LDA on r2SCAN+rVV10 geometries predicts that the (010) 180° DW in polar Pca21-phase Hf$_{0.5}$Zr$_{0.5}$O$_2$ (with the tetragonal pattern kept and the polar layers in register, cations ordered in planes that alternate along c, at +1% biaxial strain across the polar axis) (remark: not checked against measurements; may be far too low, as this method favours a form midway through the step) has an energy barrier for collective wall migration by one step (O remains in its cation tetrahedron) of 43.2 mJ/m².